Crystal  System  Functional  Remark  Arrhenius Ea of defect diffusivity D, charge +2, 100–400 °C [eV]  log D0 (base 10, D0 in cm²/s) from the Arrhenius relation D = D0 exp(-Ea/kT), q = +2, 100 to 400 °C
low-density amorphous InGaZnO4 (5.53 g/cm³) with an O vacancy  structure 6, 168 atoms per cell  DD-PBE0 + transition-state theory with r²SCAN prefactors  a learned potential made the glass; not checked against measurements  1.36  -1.9
V_O defect in amorphous In-Ga-Zn oxide, In/Ga/Zn = 1/2/1  structure 5, 171 atoms per cell  HSE06 + transition-state theory with r²SCAN prefactors  a learned potential made the glass; not checked against measurements; corrected for the glass's own relaxation  1.57  -1.1